Crystal & Symmetry & Case & experiment & Theory & Remark & Surface energy [J/m2] \\
\hline
LuRhSn(10-10) slab & #189 & film 13.0 angstroms in thickness & - & PET-OMat-S (machine-learned potential) & - & 1.2 \\
Ga & Cmcm & (110) surface, 7.9 Å film & Ga (Cmce): mean surface energy 0.767 J/m² (283 to 293 K) & PBEsol & - & 0.5 \\
Sr2GaSbP & P21/m & (010) surface, 8.8 Å film & - & HSE06 & doubtful: it includes the strain energy of another functional's geometry & 0.5 \\
BaPt2As2(100) slab & #139 & film 8.9 angstroms in thickness & - & MACE-MPA-0 (machine-learned potential) & - & 0.6 \\